TiNbZn2 in P4/mmm; DFT-r2SCAN; mean Bader effective charge Q$_{B}$ of Ti 1.15 e; mean Bader effective charge Q$_{B}$ of Nb 0.32 e; mean Bader effective charge Q$_{B}$ of Zn -0.73 e